Computed values

ordered Mg2.5Zn0.5Pd in Pbam by DFT (r2SCAN) => ρλ along the worst axis 14.0 ×10⁻¹⁶ Ω m²
C13H10ClNO in P-1 by r2SCAN+rVV10 => theoretical direct band gap deformation potential ∂E_g,dir/∂ln V 1.21 eV, bulk modulus 12.7 GPa
TbNd2Rb3S6 in C2/m by r2SCAN+rVV10 => 4p-projected electron count per Rb site in the occupied bands 6.0, band center ε_4p − E_VBM of occupied Rb states -9.99 eV, 5d-projected electron count per Nd site in the occupied bands 1.8, 5d-projected electron count per Tb site in the occupied bands 1.8, 3p-projected electron count per S site in the occupied bands 4.9, band center ε_3p − E_VBM of occupied S states -1.27 eV
SnInPtCa in C2/m by DFT (r2SCAN) => ratio of absorption cross-section to particle volume for a small sphere suspended in water at wavelengths of 400 to 700 nm 16 μm²/μm³, ratio of absorption cross-section to particle volume for a small sphere suspended in water at wavelengths of 700 to 1350 nm 6.7 μm²/μm³
CoMg2Si2 in C2/m by DFT (r2SCAN) => lightness (L*) 75, CIELAB a* -1, b* -2, CIELAB chroma C* 2
Ti8Sb in I4/mmm by DFT (r2SCAN) => reflectivity at 450 nm 51 %, reflectivity at 550 nm 49 %, reflectivity at 633 nm 56 %, reflectivity at 650 nm 57 %
Co5Fe in P-3m1 by DFT (r2SCAN) => wavelength of the dip in R(λ) 580 nm, reflectance at the local minimum of the reflection spectrum 47 %
Cu3SnO4 in I-42m by r2SCAN+U => 3d-projected electron count per Cu site in the occupied bands 9.6, copper 3d band centre (filled states only, Fermi level at zero) -2.17 eV, 5s-projected electron count per Sn site in the occupied bands 0.7, tin 5s band centre (filled states only, Fermi level at zero) -7.89 eV, 5p-projected electron count per Sn site in the occupied bands 1.0, tin 5p band centre (filled states only, Fermi level at zero) -5.47 eV